Calculated properties

r²SCAN+U predicts that chrysoberyl-type beryllium chromite has a VB1–VB2 splitting in the spin channel of the VBM of 0.00 eV. r²SCAN+U predicts that CaLaMnMoO6 (Pc, No. 7) has a VB1–VB2 splitting in the spin channel of the VBM of 0.00 eV. r²SCAN+rVV10 predicts that RbLiNpS3 (Cmcm) has a VB1–VB2 splitting in the spin channel of the VBM of 0.03 eV. DFT (r2SCAN) gives Cs3WH7 (Fmm2, No. 42) a VB1–VB2 splitting in the spin channel of the VBM of 0.00 eV. DFT (r2SCAN) gives Cs2SrPu2O7 (I4/mmm, No. 139) a VB1–VB2 splitting in the spin channel of the VBM of 0.12 eV. r²SCAN+rVV10 predicts that NaAgNpSe3 (Cmcm) has a VB1–VB2 splitting in the spin channel of the VBM of 0.03 eV. r²SCAN+U predicts that Ba4FeTaO8 (Cmmm) has a VB1–VB2 splitting in the spin channel of the VBM of 0.31 eV. r²SCAN+U predicts that cubic cerium(III) oxide has a VB1–VB2 splitting in the spin channel of the VBM of 0.00 eV. DFT (r2SCAN) gives K2Ag2NpS4 (C2/m, No. 12) a VB1–VB2 splitting in the spin channel of the VBM of 0.31 eV. r²SCAN+U predicts that Co3AsO8 (C2/m) has a VB1–VB2 splitting in the spin channel of the VBM of 0.00 eV. r²SCAN+rVV10 predicts that K6TlBr8 (P-31m) has a VB1–VB2 splitting in the spin channel of the VBM of 0.81 eV. r²SCAN+U+rVV10 gives KMnBr2Cl (P4/mmm) a VB1–VB2 splitting in the spin channel of the VBM of 0.01 eV. DFT (r2SCAN) gives LiBa3IrO6 (C2/c) a VB1–VB2 splitting in the spin channel of the VBM of 0.00 eV. DFT (r2SCAN) gives CdTcO4 (C2/c) a VB1–VB2 splitting in the spin channel of the VBM of 2.44 eV. r²SCAN+rVV10 predicts that Bi4MnSe7 (Cm, No. 8) has a VB1–VB2 splitting in the spin channel of the VBM of 0.13 eV. r²SCAN+U gives KMnAs2O7 (P-1, No. 2) a VB1–VB2 splitting in the spin channel of the VBM of 0.84 eV.